At the r2SCAN+rVV10 level, polar orthorhombic HfO2 (space group Pca2_1) with 6.25% of the cations replaced by Sr and 6.25% by Mo (0 GPa, Hf28Sr2Mo2O64 quasirandom supercell, single configuration, single domain, 1-axis on the long axis, 3-axis on the polarization vector as defined from cubic fluorite) (remark: not checked against measurements) shows a stiffness matrix element C44 of 86 GPa, a stiffness matrix element C55 of 80 GPa and a stiffness matrix element C66 of 118 GPa.